NH2 elimination from gaseous As(NH2)3⁺ yielding As(NH2)2⁺ by ωB97M-V//ωB97X-D3(BJ) (remark: not checked against measurements) → dissociation energy at 0 K 1.20 eV
Si2 W1 (space group I4/mmm), vacancy-mediated Ti diffusion, on the W sublattice, in a pair with one W vacancy by PBEsol on r2SCAN geometries (remark: the same calculation in r2SCAN missed its lab check; may not be converged with the cell's size; an upper bound) → Ea for diffusion at constant cv 6.72 eV